DFT results

substitutional I on one Si site 1.9 Å below the Si-terminated NbSi2(10-12) surface by r²SCAN+rVV10 on rescaled rev-vdW-DF2 geometries (remark: the same calculation in rev-vdW-DF2 missed its lab check on pure metals; metastable, as a structure with a displaced host atom lies over 1 eV lower) → I_Si defect formation energy with chemical potentials fixed by gas-phase HI minus ½ H2 for I and the elemental solid for Si 2.64 eV, solute segregation energy (zero at the corresponding site 4.1 Å deep, negative where this site is more stable) -0.64 eV
[Mg(SO4)(H2O)5] in water, octahedral, singlet, ligand bound by 1 sulfuryl O; ligand, in any protonation state: sulfate by B3LYP-D4/C-PCM with 12 explicit outer waters → mean bond length from Mg to the ligand's sulfuryl O 2.093 Å, mean Mg–O(H2O) bond length 2.108 Å, hydrogen-bond number N_HB (donor: solute, acceptor: outer waters) 8, H-bond count with outer waters (solute as acceptor) 7
free pair of neutral phosphorus and nickel atoms, state: lowest found, energy reference: free atoms by scalar-relativistic Hartree-Fock (remark: not checked against measurements) → energy relative to the separated atoms at R = 0.2 Å 8012.9 eV, energy relative to the separated atoms at R = 0.25 Å 5050.5 eV, energy relative to the separated atoms at R = 0.3 Å 3297.8 eV, energy relative to the separated atoms at R = 0.35 Å 2234.8 eV, energy relative to the separated atoms at R = 0.4 Å 1554.1 eV, energy relative to the separated atoms at R = 0.45 Å 1109.3 eV
corundum-type Ga2O3, phosphorus incorporated on the gallium sublattice (P_Ga), direction-averaged, q = +2, n_def = 1e20 cm⁻³, carrier-phonon scattering not included by HSE06 (partly with r²SCAN force constants) + T-matrix and Boltzmann transport (remark: the same calculation in r2SCAN missed its lab check on dopants that give free carriers) → κ_L (300 K, defect mass perturbation only) 14.4 W m-1 K-1
OH adlayer on the Si-terminated HfSi(210) surface (b < c < a), slab area 1.07 × 10⁻¹⁴ cm² per cell by rev-vdW-DF2 → Φ at 0.9 adsorbates per nm² 4.30 eV, mean Bader charge per adsorbate at 0.9 per nm² -0.61 e, Φ at 3.7 adsorbates per nm² 4.24 eV, mean Bader charge per adsorbate at 3.7 per nm² -0.61 e, Φ at 7.5 adsorbates per nm² 4.37 eV, mean Bader charge per adsorbate at 7.5 per nm² -0.65 e
HfO2 in the tetragonal P42/nmc structure with Sc replacing 6.25% of the cations, charge-balanced by vacancies on 1.56% of the O sites, epitaxially strained to the (111) plane of the polar phase at -1% biaxial strain, in its own lowest-energy orientation, single Hf30Sc2O63 SQS by DFT-r2SCAN (remark: the same calculation in r2SCAN+rVV10 missed its lab check; the tetragonal cell is distorted, and is tetragonal only on average) → direction-averaged clamped-strain static permittivity 33.4, clamped static out-of-plane κ for a fourfold axis about 55° to the film normal 31.4, minimum principal value of the static relative permittivity tensor at fixed strain 19.4, middle eigenvalue of the static dielectric tensor at fixed strain 34.9, largest principal static dielectric constant at fixed strain 45.8
the gas-phase reaction SiMe3(OiPr) → SiMe2(OiPr) + Me by a collision-limit estimate on ωB97M(2)//PBE0-D3(BJ) (remark: not checked against measurements) → common logarithm of an upper bound on the high-pressure-limit rate constant in s⁻¹ at 200 °C -24.8, common logarithm of an upper bound on the high-pressure-limit rate constant in s⁻¹ at 300 °C -17.2, common logarithm of an upper bound on the high-pressure-limit rate constant in s⁻¹ at 400 °C -11.9
Si-O cleavage by aqueous HF/HCl in a Si(OSiH3)2(OH)-OSiH3 cluster representing SiO2, 3 additional explicit water molecules, 1 M preassociated etchant, associative pathway by r²SCAN-D4/SMD//B3LYP-D4 (remark: this method missed its lab check) → product-complex free energy at 25 °C, referenced to the free reactants 10.5 kJ/mol
the L12 Al3Sc(111) / 8.1 B atoms per nm² / L12 Al3Sc(111) junction, listed from the bottom up, close-packed rows parallel, the two leads aligned by DFT-PBEsol (remark: the same calculation in r2SCAN missed its lab check; an idealized interface; a lower structure may exist) → W_sep (weakest cleavage plane) 2.41 J m-2
Al2O3 on In-terminated InAs(001), mean line of the regular Al atoms inside the amorphous Al2O3 in a stack by PBEsol on HSE06 geometries (remark: one small model of the interface; the frozen core made Al's shifts 12% off in test molecules) → standard deviation of the initial-state Al 2p core-level shift across atoms 0.33 eV
quartz (SiO2) in P3_221, complex formed by carbon incorporated on the oxygen sublattice and boron incorporated on the silicon sublattice (C_O–B_Si), charge -1, spin 1, about C1 symmetry, nucleus: B with 3 O at 1.47 Å and 1 C at 1.59 Å, part of the defect, 1.59 Å from the atom with the most spin by DFT-HSE06 → ¹¹B quadrupolar coupling constant C_Q -1.06 MHz, η_Q 0.15, atomic spin population (Voronoi partitioning) 0.006 electrons, s-orbital spin population in the atom's PAW sphere -0.008 electrons, integrated p spin density inside the atomic PAW sphere -0.020 electrons
CH3 adsorbed on Ir(211) by r²SCAN+rVV10//rev-vdW-DF2 (remark: the same calculation in rev-vdW-DF2 missed its lab check on binding energies) → G_ads (harmonic), 10 Pa, 200 °C -1.51 eV, G_ads (harmonic), 10 Pa, 300 °C -1.27 eV, G_ads (harmonic), 10 Pa, 400 °C -1.03 eV